First-principles data

| Compound | Case | Theory | Remark | Change in adsorption energy from the clean surface (positive if weaker) [eV] |
|---|---|---|---|---|
| atomic O adsorbed on Ru(10-15) precovered with 1.2 chd per nm² | 1.69 nm² cell, chd: 1,3-cyclohexadiene | optB88-vdW//rev-vdW-DF2 | the same calculation in rev-vdW-DF2 missed its lab check on clean surfaces; the clean surface's cell may differ in width | -0.07 |
| CH₂ on Ir(111) with 1.9 preadsorbed MeCp ligands per nm² | cell cross-section 1.61 nm^2 | rev-vdW-DF2 | this method missed its lab check on clean surfaces; an adsorbed state may be short-lived; the clean surface's cell may differ in width | 0.11 |
| N2H4 adsorbed on Rh(111) precovered with 2.5 Me-amd per nm² | 1.57 nm² cell, Me-amd: N,N'-dimethylacetamidinate | RPBE//rev-vdW-DF2 | the same calculation in rev-vdW-DF2 missed its lab check on clean surfaces; the clean surface's cell may differ in width | 0.45 |
| Si₂Cl₆ on the Ni-precovered (7.8 atoms nm⁻²), Ni/Si-terminated NiSi(111) surface | cell cross-section 1.16 nm^2 | optB88-vdW//rev-vdW-DF2 | the same calculation in rev-vdW-DF2 missed its lab check on clean surfaces; an adsorbed state may be short-lived; it binds differently on the clean surface | -0.50 |
| MoH2Cp2 adsorbed on Mo(110) precovered with 1.1 (Cp) per nm² | cell cross-section 1.75 nm^2 | RPBE//rev-vdW-DF2 | the same calculation in rev-vdW-DF2 missed its lab check on clean surfaces; an adsorbate's ring lies on the surface, and has nearly left its metal; it may split as it lands; an adsorbed state may be short-lived | 0.53 |
| SiH₃N(CH₃)₂ coadsorbed with a pre-existing acetylacetonate adlayer (2.6 acac per nm²) on a Co/Si-terminated CoSi(100) slab | 1.56 nm² cell, acac: acetylacetonate | rev-vdW-DF2 | this method missed its lab check on clean surfaces; it may split as it lands; an adsorbed state may be short-lived; the clean surface's cell may differ in width; it binds differently on the clean surface | 1.66 |
| SiHI₂ adsorbed on silicon-terminated CoSi₂(111) with a precoverage of 3.4 ethylcyclopentadienyl per nm² | cell cross-section 1.49 nm^2 | optB88-vdW//rev-vdW-DF2 | the same calculation in rev-vdW-DF2 missed its lab check on clean surfaces; an adsorbed state may be short-lived; the layer has a lower arrangement that the search missed; the clean surface's cell may differ in width | 0.70 |
| CO adsorbed on Al-terminated RuAl(100) precovered with 11.2 CO per nm² | cell cross-section 1.07 nm^2 | rev-vdW-DF2 | this method missed its lab check on clean surfaces; it binds differently on the clean surface | 0.79 |